First-principles data

## interstitial H near the GeO2/Ge(001) interface, 0.1 Å into the Ge from interface 2, bonded to 1 O at charge +1, bonded to 1 O at charge -1
HISS results
remark: one site in one model; a metastable level in HSE06; the H stays a proton, with its electrons on the stack's own atoms; the same calculation in HSE06 missed its lab check
0/-1 trap level above the germanium valence band edge: 0.37 eV